InAl₃As₂Sb₂ (space group No. 160) (at 3 GPa) was studied in r²SCAN, where its calculated smallest direct gap equals 1.014 eV. Within mBEEF, ScGaAl₂N₄ (space group No. 156) (uniaxial [0001] strain of -1.5%, laterally clamped) is found to have a calculated smallest direct gap of 3.644 eV. Within HSE, KLiZnSe₂ (space group No. 119) is found to have a calculated smallest direct gap of 2.935 eV. Within r²SCAN, Cu₂InAlSSe₃ (space group No. 1) is found to have a calculated smallest direct gap of 0.802 eV. Ga₅AlP₄As₂ (space group No. 156) was studied in GGA-PBEsol, where its calculated smallest direct gap equals 0.881 eV. Within vdW-DF3-opt1, In4TeSe2S (space group Cm) (-1.5% biaxial strain in the (100) plane) is found to have a calculated smallest direct gap of 0.567 eV. Mg₆Se₂TeS₃ (space group No. 1) was studied in HSE, where its calculated smallest direct gap equals 3.492 eV. Within r²SCAN0, ordered Ge₀.₇₅Si₀.₂₅ (space group No. 51) (-1.5% biaxial strain parallel to (010)) is found to have a calculated smallest direct gap of 1.695 eV.